Simulation summary

r2SCANh gives La8Ga15SbO36 [Cm] a calculated band gap including spin-orbit coupling of 2.80 eV, a mass per unit volume of 5.99 g cm⁻³ and an energy relative to the most stable decomposition products of 117 meV per atom.

DFT-r2SCAN gives Sr3Ru2O9 [R-3m, #166] a ΔEf of -2.02 eV per atom.

DFT-r2SCAN gives Pt10Zn6B [Imm2] (no spin) a ΔEf of -0.49 eV per atom.

r2SCAN+rVV10 predicts that BiTe2 [P-3m1, #164] has an atomic volume of 33.3 Å^3/atom.

DFT-HSE06 predicts that CuGe2BP4 [I-4, #82] has a calculated E_gap of 0.76 eV.

r2SCAN+rVV10 predicts that Ag2MgSn2Cl8 [P-1] has a mass per unit volume of 4.09 g cm⁻³, an energy relative to the most stable decomposition products of 38 meV per atom and an atomization energy per atom of 3.21 eV per atom.

DFT-PBEsol gives ScWMo2 [P4/nmm, #129] a bulk modulus of 152 GPa.

DFT-HSE06 predicts that NaCaVO4 [Cmcm, #63] has a calculated minimum direct band gap of 5.34 eV.

r2SCAN+D4 gives the (0001) surface plane of Zr2(OH)2C [R-3m, #166] a WF of 2.09 eV.

DFT-r2SCAN gives Hf10Ta6C15 [Im-3m] an atomic volume of 12.3 Å^3/atom.

G0W0 with spin-orbit coupling predicts that CsZn4As3 [P4/mmm] has a calculated E_gap of 0.64 eV.

DFT-r2SCAN gives a neutral O vacancy in NiNb2O6 [Pbcn] (O-rich) a defect formation enthalpy ΔHf of 5.46 eV.

DFT-r2SCAN gives Si3P4 [I-42m, #121] a mass per unit volume of 2.60 g cm⁻³, an energy relative to the most stable decomposition products of 22 meV per atom and an atomization energy per atom of 4.09 eV per atom.

DFT-r2SCAN gives the (112) surface plane of Yb2TaN3 [C2/c, #15] (remark: may be polar) a surface energy σ of 1.34 J/m^2.

DFT-r2SCAN gives Ta9Sn2C6 [P-31m] a total magnetic moment per atom of 0.00 μB/atom.

r2SCAN+rVV10 gives BaAg2GeS4 [I-42m, #121] a mass per unit volume of 4.95 g cm⁻³, an energy relative to the most stable decomposition products of -31 meV per atom and an atomization energy per atom of 4.04 eV per atom. Measurements on it find a density of 4.898 g/cm³ (tetragonal, calculated from X-ray cell).

the study of adsorption in HSE06+D4 (starting from r2SCAN's structures) predicts that the (01-18) surface plane of Y2Mg2NiCuBi4 [R3m, #160] (remark: on one of two sides that nearly tie) has a H adsorption energy (HSE06+D4) of -0.15 eV.

DFT-r2SCAN predicts that a neutral O vacancy in Li2Mg2HfO5 [C2/m, #12] has a ΔM_tot per vacancy of 0.00 Bohr magnetons.

DFT-r2SCAN gives Zr2Re7N14 [Cmcm, #63] a G of 136 GPa and an E of 342 GPa.

DFT-r2SCAN gives Sc7ThN8 [Fm-3m, #225] a mass per unit volume of 5.57 g cm⁻³, an energy relative to the most stable decomposition products of 90 meV per atom, an atomization energy per atom of 6.56 eV per atom and an electronic density of states at the Fermi level N(EF) of 0.12 per eV per atom.

r2SCAN+rVV10 gives the (107) surface plane of Na3In2AlTe6 [I-42d, #122] a surface energy σ of 0.42 J/m^2.

DFT-r2SCAN gives Cr4ZrN5 [I4/m, #87] an atomic volume of 9.7 Å^3/atom.

DFT-HSE06 predicts that Gd3Si6N11 [P4bm, #100] has a calculated E_gap of 4.14 eV.

the study of a defect (r2SCAN+rVV10, against HSE06's band edges) gives H at an interstitial site in CaPbMgTe3 [P3m1, #156] a formation energy of the defect with the Fermi level at mid-gap, under growth conditions that favour it of 1.73 eV.